| compound | system | method | remark | result |
|---|---|---|---|---|
| amorphous mixed oxide of indium, gallium and zinc in the atomic proportions 1:2:1 | O atom (bonded to 2 Ga and 1 Zn at 1.82 to 1.97 Å), defect-free, quenched sample 4 | HSE06 on r²SCAN geometries | such values missed their lab check; a learned potential made the glass | quadrupole coupling C_Q of ¹⁷O 5.44 MHz |
| dissociative (e,2e) reaction of gas-phase IrO₂H leading to neutral Ir(O)H and the O⁺ ion | - | PBE0-D3(BJ)//ωB97X-D3(BJ) | not checked against measurements | thermochemical threshold energy at 0 K 19.52 eV |
| free-standing (101)-oriented anatase TiO₂ film (I41/amd, 4 cation layers thick) | 2×1 cell, with 5 H2O taken up on each face per 39 Å² cell | one-shot HSE06 on r²SCAN+rVV10 orbitals and geometries | not checked against measurements; these methods wrongly put other TiO2 phases below rutile | energy relative to the bulk rutile (P42/mnm) phase and free H2O at 0 K -306.8 meV per cation; energy of the crystal that it was cut from relative to the bulk rutile (P42/mnm) phase -90.5 meV per cation |
| electron-induced heterolytic cleavage MgI(NH₂) → Mg(NH₂)⁺ + I⁻ in the gas phase | - | r²SCAN-D4//ωB97X-D3(BJ) | not checked against measurements | thermochemical threshold energy at 0 K 7.64 eV |